DFT results

PBEsol gives KTlHfF6 [No. 149] a calculated band gap of 5.04 eV.
PET-MAD-S 1.6 (machine-learned potential) gives TaTiSi2 [No. 31] a cell volume per atom of 14.8 Å³/atom.
PBEsol predicts that LiLa2AuO2Se2 [No. 115] (remark: without LO-TO splitting) has a maximum zone-center phonon frequency (no LO-TO splitting) of 433 cm-1.
MACE-MPA-0+D3(BJ) (machine-learned potential) predicts that Sc2GeSe4 [No. 166] has a formation energy per atom of -0.65 eV atom⁻¹.
PBEsol gives alpha-elemental boron (+1.2% isotropic strain within the (0001) plane) a calculated band gap of 1.54 eV. Measurements on unstrained B (phase not stated) find a band gap of 1.5 eV (300 K).
r2SCAN gives Mg2Cd3Se5 [R-3m] a cell volume per atom of 22.0 Å³/atom.
PBEsol predicts that LaHgHfBi3 [No. 11] (remark: without LO-TO splitting) has a maximum zone-center phonon frequency (no LO-TO splitting) of 138 cm-1.
mBEEF gives Sn3GeS6Se2 [P3m1] an average electron effective mass of 0.47 m₀.